Computed values

1. hydrogen-terminated Si(111) surface with one H atom bonded to each topmost Si, reaction Si-H* + AlCl3 → Si-AlCl2* + HCl (ligand exchange on a hydrogen-ended surface), in-plane supercell area of 1.15 nm²: rev-vdW-DF2//r²SCAN+rVV10 (remark: not checked against measurements) adsorption energy prior to reaction (negative values indicate binding) -0.65 eV, reaction energy from separated reactants to separated products 0.83 eV, ΔE (separated reactants → adsorbed products, before desorption) 0.37 eV, energy change on desorption of the product molecule (adsorbed → gas) 0.46 eV
2. a-SiO2 (4.1 OH/nm²), etch step (*O)2Si(OH)2 + HCOOH(g) → (*O)Si(OCHO)(OH)2 + *OH (HCOOH breaking the Si-O back bond; once the site has reacted with 1 H2O), scission of the 1.63 Å bond at the Si with starting Si-O bonds of 1.61, 1.63, 1.63 and 1.63 Å, in-plane cell area 1.45 nm²: r²SCAN+rVV10 (remark: not checked against measurements; one patch of a glass that a learned potential made; one site of one small amorphous model; the surface is metastable, as it has a lower form) pre-reaction adsorption energy (negative = favorable) -0.89 eV, energy change on forming the product from the separated reactants -0.03 eV, reaction energy from separated reactants to product at the most favorable site found -0.22 eV
3. Si0.5Ge0.5(100)-(2×1), with one H on each dimer atom, etch step (*Si)2(*SiH)GeH + HF(g) → (*Si)(*SiH)GeHF + *SiH (HF breaking the Ge-Si back bond), at a site where one Ge atom starts bonded to H at 1.54, Si at 2.40, Si at 2.41, Si at 2.44 Å, 1.22 nm² cell: r²SCAN+rVV10 (remark: not checked against measurements; one random arrangement of the alloy) pre-reaction adsorption energy, negative for a bound state -0.23 eV, energy of the product relative to the separated reactants 0.26 eV
4. otherwise H-terminated 4H-SiC(000-1) with bilayer steps, reaction N2(g) → N2* (addition to dangling bonds; one N atom bonds to each site) at an atom of a step's edge and the lower terrace's nearest (bare Si and bare C), A = 2.62 nm² per surface cell: RPBE//r²SCAN+rVV10 (remark: not checked against measurements; one of the step's bonds has already formed) adsorption energy prior to reaction, negative for binding 0.05 eV
5. H-terminated Ge(111), reaction SiH2Cl2(g) + H* → SiH2Cl* + HCl(g) (exchange with a surface group; the two bonds swap partners) at a surface Ge atom, A = 1.25 nm² per surface cell: r²SCAN+rVV10 (remark: not checked against measurements) adsorption energy prior to reaction, negative for binding -0.21 eV, reaction energy from separated reactants to separated products 0.53 eV, reaction energy ΔE, separated reactants → adsorbed products (before desorption) 0.32 eV, energy needed to release the adsorbed product into the gas phase 0.21 eV